Formula	Space group	System	Functional	Remark	Result
CH2NCCH* + O* → CHCNCH* + OH* step on the (10-11) surface of Ru	-	-	optB88-vdW//rev-vdW-DF2	not checked against measurements	reaction energy with each species adsorbed separately 0.73 eV
low-density non-crystalline InGaZnO4 (mass density 5.24 g/cm³)	-	Zn atom (bonded to 5 O; 2.67 Å from the defect) at interstitial H (charge -1; as H on metal; nearest metals In at 1.8 Å, Zn at 2.7 Å, Zn at 2.7 Å, Ga at 2.9 Å and Ga at 3.3 Å)	HSE06 on r2SCAN geometries	such values missed their lab check; a learned potential made the glass; usually not the lowest form at this charge	zinc-67 quadrupolar coupling C_Q 12.8 MHz
vacancy-compensated Hf-doped zinc-blende GaN (Hf on 18.8% and vacancies on 6.25% of cation sites)	-	σ = 0, single SQS configuration, Ga36Hf9N48	HSE06 on r2SCAN+rVV10 geometries	not checked against measurements	energy relative to the wurtzite phase 57.8 meV per formula unit
monoclinic Ga2O3	-	V_O defect, O sublattice position coordinated by 3 Ga atoms, mean separation 1.87 Å, total spin magnetization 1 μB (charge state +1), 0 μB (charge state 0), metastable state of the +1 defect	HSE06	one charge is never the lowest (negative U); such energies were too low in their lab check	vertical emission energy for radiative electron capture at charge state +1 0.81 eV; vertical photoionisation energy for electron release from charge state 0 3.46 eV
the gas-phase dissociation AlMe(OH2) → AlMe + H2O	-	-	ωB97M-V//ωB97X-D3(BJ)	not checked against measurements	BDE at 0 K 0.28 eV
bare Cu(111) versus hydroxylated monoclinic ZrO2(-111), with 4.5 bridging OH per nm²	-	initial uptake of trichloro(cyclopentadienyl)hafnium with no inhibitor, precursor at 10 Pa	transition-state theory on optB88-vdW//r2SCAN+rVV10 (no better than guessing on published processes)	r2SCAN+rVV10 missed its lab check on sticking probabilities; first steps on ideal surfaces, not a film's selectivity; the limits are for a further step that takes 1 s or no time; this approach missed its lab check on selectivity; uptake on ZrO2 may be too high	minimum log10 ratio of the uptake rate on Cu(111) to that on ZrO2 at 150 °C -8.9; minimum log10 ratio of the uptake rate on Cu(111) to that on ZrO2 at 250 °C -10.6; minimum log10 ratio of the uptake rate on Cu(111) to that on ZrO2 at 350 °C -11.7; upper limit of the common logarithm of the uptake rate on Cu(111) divided by that on ZrO2, 150 °C 0.0; upper limit of the common logarithm of the uptake rate on Cu(111) divided by that on ZrO2, 250 °C -0.3; upper limit of the common logarithm of the uptake rate on Cu(111) divided by that on ZrO2, 350 °C -0.8
Si(100)-2×1 surface saturated with H–Si–Si–OH dimers, all oriented the same way within a row	-	C atom (in C12H33HfN4; bonded to 3 H and C; C-C 1.53 Å; one of 3 alike) of reacted Hf(NEtMe)4 (turned into C12H33HfN4 (with H from the slab, on O)), surface concentration Γ = 0.42 nm⁻²	r2SCAN on r2SCAN+rVV10 geometries	other products may be lower	initial-state Bader charge of C (no core hole) 0.04 e; Bader charge on C in the core-hole state, including the charge of the hole -1.09 e; Bader electrons gained by the adsorbate upon core-hole creation (overestimates the charge transfer) 0.10; spread of initial-state C 1s binding-energy shifts over like sites (maximum minus minimum) 0.21 eV
amorphous SiO2 with 4.1 OH/nm²	-	Mo(CO)6 adsorbed on a full inhibitor layer of bis(dimethylamino)dimethylsilane (bound by SiMe2(NMe2)2 + H* → SiC4H12N* + C2H7N; 2.1 per nm²), less one molecule per cell,, in-plane cell area 1.45 nm²	optB88-vdW//r2SCAN+rVV10	not checked against measurements; one patch of a glass that a learned potential made; the reference layer relaxed to a lower form; the slab has a lower form	molecular ΔE_ads (negative for binding) -0.81 eV
amorphous In-Ga-O with In:Ga = 3:1	-	O atom (bonded to 3 Ga; 3.38 Å from the defect) at interstitial H (charge +1; as a hydroxyl; nearest metals In at 2.4 Å, Ga at 2.6 Å, In at 2.7 Å, In at 2.9 Å and Ga at 3.2 Å)	r2SCAN	not checked against measurements; a learned potential made the glass; without the cell's charged background, about 0.2 eV higher per unit of positive charge; with the core hole its sign may differ	O 1s BE shift (initial state only) vs. mean O BE of the defect-free film 0.80 eV; initial-state chemical shift of the O 1s XPS binding energy from the same atom's defect-free value 0.03 eV
Rb2Au3	Immm	r2SCAN structure, axes a < b < c	HSE06 + Boltzmann transport with a constant relaxation time	the same calculation in r2SCAN missed its lab check on Hall coefficients for a constant mean free path; so anisotropic that a polycrystal's value can lie far from the mean	ordinary Hall effect (OHE) coefficient in a weak a-axis magnetic field at 295 K (negative for electrons) -4.33 ×10⁻¹⁰ m³/C; ordinary Hall coefficient for B ∥ b and ωcτ ≪ 1 at 295 K (RH < 0 for electrons) -4.98 ×10⁻¹⁰ m³/C; initial slope dρ_H/dB of the ordinary Hall resistivity at 295 K for B ∥ c (negative if electron-like) 0.881 ×10⁻¹⁰ m³/C; ordinary RH at 295 K (low-field limit, directional average, negative if electron-like) -2.81 ×10⁻¹⁰ m³/C
C	Fd-3m	Au_C defect	HSE06	-	zero-phonon energy for hole capture at a centre of charge -1 3.49 eV; dFC (hole capture, initial charge state -1) 0.21 eV; mean phonon energy ħω for hole capture at q = -1 91 meV; ΔEb (classical, nonradiative hole capture, q = -1) 13.00 eV; luminescence band maximum for radiative capture of a hole by the defect with charge -1 3.28 eV; photoluminescence linewidth at 300 K for recombination of a valence-band hole with the defect in charge state -1 0.33 eV
CCCC_ads on iridium (111)	-	-	RPBE//rev-vdW-DF2	the same calculation in rev-vdW-DF2 missed its lab check	formation energy relative to CH4(g) and H2(g) 8.60 eV
TiHCl3 adsorbed on the Al-terminated Al3Ti(110) surface	-	-	rev-vdW-DF2	-	d_min(Ti_ads-Ti_surf) 2.72 Å; shortest Ti-Al distance (adsorbate Ti, surface Al) 2.82 Å; shortest Cl-Al distance (adsorbate Cl, surface Al) 2.34 Å; shortest H-Al distance (adsorbate H, surface Al) 1.73 Å; longest Ti-Cl bond length in the adsorbate 2.46 Å; r(Ti–H) within the adsorbate 1.86 Å
the gas-phase dissociative ionization e⁻ + TaCl4(O2CH) → TaCl3(O2CH)⁺ + Cl + 2 e⁻	-	-	B2GP-PLYP-D3(BJ)//ωB97X-D3(BJ)	not checked against measurements	Eth (thermochemical, 0 K) 10.86 eV
a free-standing (110) film of 8 cation layers cut from monoclinic (P21/c) ZrO2	-	with 3 H2O taken up on each face per 39 Å² cell	one-shot HSE06 on r2SCAN+rVV10 orbitals and geometries	this method missed its lab check; sensitive to the arrangement of H; the k-mesh can miss a band edge	IE from the bulk valence band edge (two-face mean) 6.96 eV
θ-TaN	-	Zn_Ta defect	RPBE	not checked against measurements	lowest eigenvalue of the elastic dipole tensor (positive for lattice expansion) -4.1 eV; intermediate eigenvalue of the elastic dipole tensor (positive for lattice expansion) 2.1 eV; largest principal value of the elastic dipole tensor (positive for lattice expansion) 2.1 eV
gaseous InF(OH)⁻	-	singlet, anion of: fluoro(hydroxo)indium	ωB97X-D3(BJ)	-	stockholder (Hirshfeld) charge on In -0.02 e; stockholder (Hirshfeld) charge on F -0.51 e; net Hirshfeld charge of the hydroxide ligand -0.47 e
decomposition of surface-bound Rh(CH2CHCH2)3 to surface-bound Rh(CH2CHCH2)2(CH2CHCH) and H on Rh(111) with 5.7 coadsorbed NH per nm²	-	slab cell with a surface area of 1.57 nm²	harmonic transition-state theory on rev-vdW-DF2	this method missed its lab check on clean surfaces' barriers; the barrier may be too low, as DFT didn't follow the whole path; any barrier to entering the layer is left out; DFT didn't follow the whole path; may be too fast, as any rise to the separated fragments isn't counted	log10 of the probability of reaction per impinging gas molecule at 300 °C, provided the layer does not block it -5.8
W(110) without adsorbates	-	one impact of a neutral 15 eV Ar atom, incident along the normal, on a line that passes 0.87 Å from W at the top and 0.84 Å from W 2.1 Å below the top, slab at 0 K, at the moment of the greatest force on the projectile	PBEsol on r2SCAN geometries	not checked against measurements; one trajectory, not a mean	E_pot − E_pot(slab at rest, projectile at ∞) 10.09 eV
hydroxylated monoclinic HfO2(-111), with 2.3 terminal OH and 2.3 bridging OH per nm²	-	band of the antisymmetric Hf-O stretch of O bonded to four Hf (mixed with the skeletal bend at Hf bonded to two Cl and three O; skeletal bend at Hf bonded to six O; one mode per cell) at the reacting site before the step (O)2HfCl2* + H2O → (O)2HfCl(OH)* + HCl (earlier: HfCl4 binds at O-H and loses Cl as HCl, then the grafted group loses Cl as HCl to another O-H), 1.3 nm² cell	r2SCAN+rVV10	such values missed their lab check in r2SCAN+rVV10; less sure, as it couples to atoms that were held	band position (harmonic approximation) 564 1/cm; harmonic frequency of the deuterated isotopologue (D replacing H) 564 1/cm
C2/m β-Ga2O3 with 4.17% Mo-for-Ga substitution (1.6×10²¹ dopants per cm³)	-	dopants: neutral and periodic, site neighbors: 6 O, lattice: undoped r2SCAN, SOC: off	TASK on r2SCAN geometries	not checked against measurements	supercell magnetic moment per dopant atom 3 μB; local spin moment m_Mo 2.64 μB; magnetic moment on the nearest neighbors of Mo -0.02 μB
free pair of neutral chlorine and lead atoms	-	zero of energy at infinitely separated atoms, lowest electronic state obtained	scalar-relativistic CCSD(T)	not checked against measurements; lacks spin-orbit coupling, which matters here	pair potential V(r) at r = 1.6 Å 12.50 eV; pair potential V(r) at r = 1.8 Å 2.984 eV; pair potential V(r) at r = 2 Å -1.323 eV; pair potential V(r) at r = 2.2 Å -3.082 eV
gaseous SiMeCl2⁺	-	singlet, cation of: dichloro(methyl)silicon	ωB97X-D3(BJ)	-	distance between the silicon and carbon atoms 1.814 Å; distance between the central Si atom and a coordinating Cl atom 1.955 Å; C-Si-Cl bond angle (min.) 121 degrees; θ_max(C–Si–Cl) 122 degrees; bond angle ∠(Cl–Si–Cl) 117 degrees
solution-phase reaction H2O + GeF(GeH3)3 → GeH4 + GeF(OH)(GeH3)2 (solvent: water)	-	non-ionized species at 1 mol·L⁻¹ in pure water, solvent not modeled explicitly	DLPNO-CCSD(T)/CBS//B3LYP-D4 plus ωB97M-V/SMD solvation	checked against only a few measurements	Gibbs free energy of reaction at 25 °C -6.3 kJ mol⁻¹